Computed values

At the r2SCAN+rVV10 level, aluminum interstitial embedded in the layer of an unsupported 2H-WSe2 monolayer (remark: the same atoms are lower as another defect; not checked against measurements) shows a binding energy of the free neutral atom to the sheet (positive if bound) of -0.67 eV. At the rev-vdW-DF2 level, interstitial O inside the layer in free-standing monolayer 2H-MoTe2 (remark: not checked against measurements) shows a binding energy of the free neutral atom to the sheet (positive if bound) of 3.93 eV. According to hybrid DFT (HSE06), S adatom on a freestanding 1T-phase HfS2 monolayer (remark: not checked against measurements) has a binding energy of the free neutral atom to the sheet (positive if bound) of 1.93 eV. According to rev-vdW-DF2, Ti adatom on a freestanding 2H-MoS2 monolayer (remark: not checked against measurements) has a binding energy of the free neutral atom to the sheet (positive if bound) of 3.58 eV.